Computed values

Q: What does a mean-field microkinetic model on r2SCAN+rVV10//rev-vdW-DF2 (worse than guessing on published processes) give for thermally activated ALD of Ir on the (111) face of iridium by dosing bis(ethene)(cyclopentadienyl)iridium and then O₃ (doses: 10 Pa for 2 s then 100 Pa for 10 s, with 5 s purges) (remark: this model missed its lab check; the model has no sink for the precursor's carbon, so any that stays limits growth; saturation is unsure, as dense layers rebuild the surface; near this end, a gap in growth may be false, as a full layer can jam in the model)?
A: The ALD window start temperature (temperature scan 50 to 400 °C) is 325 °C.